DFT results

K2CaZnBi2 (space group Ibam) by r2SCAN+rVV10 -> magnitude of e²qQ/h at the Ca site 1.91 MHz, highest NQR transition frequency for Ca 0.402 MHz, EFG Vzz (Zn) -1.25 ×10²¹ V/m², EFG asymmetry parameter η at the Zn site 0.43, magnitude of e²qQ/h at the Zn site 3.69 MHz, highest NQR transition frequency for Zn 1.07 MHz
Rb3AuO (rubidium auride oxide) (space group P63/mmc) by r2SCAN+rVV10 -> magnitude of e²qQ/h at the O site 1.65 MHz, highest NQR transition frequency for O 0.496 MHz
Mn2CoSb (space group Imm2) by r2SCAN -> magnitude of e²qQ/h at the Sb site 137 MHz, highest NQR transition frequency for Sb 41.0 MHz
LaPdCuGe2 (space group I-4m2) by r2SCAN -> magnitude of e²qQ/h at the Cu site 0.351 MHz, highest NQR transition frequency for Cu 0.175 MHz, EFG Vzz (Ge) 7.00 ×10²¹ V/m², EFG asymmetry parameter η at the Ge site 0.14, magnitude of e²qQ/h at the Ge site 33.2 MHz, highest NQR transition frequency for Ge 5.52 MHz
CsIrO4 (space group I41/a) by r2SCAN -> magnitude of e²qQ/h at the O site 7.18 MHz, highest NQR transition frequency for O 2.15 MHz
Sc2GeTe4 (space group C2/m) by r2SCAN+rVV10 -> magnitude of e²qQ/h at the Ge site 2.47 MHz, highest NQR transition frequency for Ge 0.410 MHz
FrPH2 (space group Pmmn) by r2SCAN+rVV10 -> magnitude of e²qQ/h at the H site 0.122 MHz, highest NQR transition frequency for H 0.097 MHz
Na5CuO2S (space group P4/mmm) by r2SCAN -> magnitude of e²qQ/h at the O site 3.20 MHz, highest NQR transition frequency for O 0.960 MHz, EFG Vzz (S) 0.33 ×10²¹ V/m², EFG asymmetry parameter η at the S site 0.00, magnitude of e²qQ/h at the S site 0.551 MHz, highest NQR transition frequency for S 0.276 MHz